First-principles data

formula; space group; system; method; remark; result
InGaZnO4; P2/m; Li on Zn's site next to Li on Zn's site, with its cations ordered, net spin 0 μB at charge 0 and 1 μB at charge -1, in a metastable form at charge -1; r²SCAN; "less sure for a partly filled level; one charge would lose its carrier to a band"; "mass-weighted displacement ΔQ between the charge states (0/-1) 6.64 amu^½ Å; largest displacement of an atom between the charge states (0/-1) 1.11 Å"
amorphous indium gallium oxide with an atomic In:Ga ratio of 3:1; -; "H atom (of a hydroxyl; nearest O at 1.002 and 1.71 Å; its O has Ga at 2.04 Å (which has 5 O), In at 2.17 Å (5 O), In at 2.49 Å (5 O)) at an O vacancy holding two H (charge +2; as one H on metal and a hydroxyl; the missing O was bonded to 3 In and 1 Ga; nearest metals Ga at 2.0 Å, In at 2.1 Å, In at 2.2 Å, In at 2.4 Å and In at 3.6 Å)"; HSE06 on r²SCAN geometries; "such values missed their lab check, which had only other elements; a learned potential made the glass"; "quadrupole coupling C_Q of ²H 0.191 MHz; field-gradient asymmetry η 0.05"